When ordered Ga0.5Al0.5As in P3m1 (-2.4% equibiaxial strain in (0001)) is calculated with GGA-PBE, the energy difference ΔE with respect to the unstrained lattice is 13.82 meV per atom and the mean in-plane normal stress in the tension-positive convention is -4.000 GPa.

When InGaAlAs3 in P3m1 (+5.4% shear strain between [0001] and [11-20]) is calculated with SevenNet-0 (machine-learned potential), the energy difference ΔE with respect to the unstrained lattice is 4.473 meV per atom and the shear stress is 1.076 GPa.

We ran MACE-MPA-0+D3(BJ) (machine-learned potential) on WSe3 in P-421m (-0.8% equibiaxial strain in (001)) (remark: doubtful: it relaxed to a cell whose proportions differ from the given one's by over 8%) and found that its energy difference ΔE with respect to the unstrained lattice is 0.401 meV per atom and its mean in-plane normal stress in the tension-positive convention is -0.282 GPa.

When cubic perovskite BaTiO3 (+0.75% equibiaxial strain in (001)) is calculated with optB88-vdW, the energy difference ΔE with respect to the unstrained lattice is 1.467 meV per atom and the mean in-plane normal stress in the tension-positive convention is 2.346 GPa.